LAK on r2SCAN geometries gives an O atom (neighbours Ga at 1.87 Å (which has 4 O), Zn at 1.98 Å (4 O), In at 2.14 Å (5 O), Ga at 2.20 Å (5 O); 2.88 Å from the defect) at an O vacancy holding one H (charge 0; as H on metal; the missing O was bonded to 3 In; nearest metals In at 2.1 Å, In at 2.1 Å, In at 2.2 Å, Zn at 2.9 Å and Ga at 3.5 Å) in non-crystalline InGaZnO4 formed by cooling at 3 kelvin per picosecond (remark: a learned potential made the glass; it may ionize in a larger cell; this form is never the stable one in HSE06) a s-like net spin within the atom's PAW radius of 0.004 electrons and an α minus β p-electron population in the atom's PAW sphere of 0.030 electrons.